VOCl, sheet
functional: rSCAN
density of states within about 0.2 eV of the Fermi energy: 0.352 states/eV per atom
spin polarization around the Fermi energy: 100 %
maximum site-projected spin moment: 1.814 μ_B